Simulation summary

RbNa2F3 (Immm); HSE; calculated bandgap energy: 7.73 eV
trigonal AuMgBi (P3m1, #156); r²SCAN; calculated bandgap energy: 0.00 eV
rhombohedral B5N2As2Sb (R3m, #160); HSE; calculated bandgap energy: 0.00 eV
tetragonal Ni2AgZn (P4/mmm, #123); vdW-DF3-opt2; calculated bandgap energy: 0.00 eV
monoclinic Ti2SSeTe2 (Pm, #6); r2SCAN+D3(BJ); calculated bandgap energy: 0.00 eV
tetragonal TaAlC2 (P4/mmm, #123); r²SCAN; calculated bandgap energy: 0.00 eV
rhombohedral BaB2SnO6 (R-3, #148), -1.5% biaxial strain parallel to (0001); mTASK; calculated bandgap energy: 6.00 eV
monoclinic CaZrHf2O7 (C2, #5); HSE; calculated bandgap energy: 6.17 eV
Tl3In2Cl2Br3 (Cm); HSE; calculated bandgap energy: 2.54 eV
CaAg2GaGe (I4mm); HSE; calculated bandgap energy: 0.00 eV
monoclinic BiSb3S6 (Cm, #8), 0.5 GPa; HSE06+D3(BJ); calculated bandgap energy: 1.01 eV
orthorhombic Sc3Pt2Ga (Immm, #71); GGA-PBEsol; calculated bandgap energy: 0.00 eV
Ga2SbN2As (P3m1), on the lattice of Ga2AlN2As; HSE; calculated bandgap energy: 0.00 eV
orthorhombic WSi3O8 (Immm, #71); HSE; calculated bandgap energy: 1.36 eV
hexagonal ScCu3 (P6_3/mmc, #194), constrained to the ScRh3 lattice; LDA; calculated bandgap energy: 0.00 eV
hexagonal Ti2Zn (P-62m, #189); HSE (remark: doubtful: it relaxed to a cell whose proportions differ from the given one's by over 8%); calculated bandgap energy: 0.00 eV
cubic AgCdIrH6 (F-43m, #216), constrained to the NaCdIrH6 lattice; DSH; calculated bandgap energy: 4.19 eV
cubic V6NiPt (Pm-3, #200), constrained to the Ta6NiPt lattice; GGA-PBEsol; calculated bandgap energy: 0.00 eV
orthorhombic TiV2Ga3 (Cmmm, #65), uniaxially strained by -2.4% along [010]; GGA-PBEsol; calculated bandgap energy: 0.00 eV
monoclinic Cd2Sn2PSb3 (C2, #5); HISS; calculated bandgap energy: 0.69 eV
trigonal CsAgSnCl6 (P312, #149); evGW0@r2SCAN; calculated bandgap energy: 5.00 eV
PbC2O4 (C2/c); HSE; calculated bandgap energy: 4.31 eV
monoclinic ordered Sc0.5Al0.5N (C2/m, #12); B3PW91; calculated bandgap energy: 2.25 eV
monoclinic TlSbF4 (C2, #5), +1% biaxial strain parallel to (001); revTPSS; calculated bandgap energy: 4.40 eV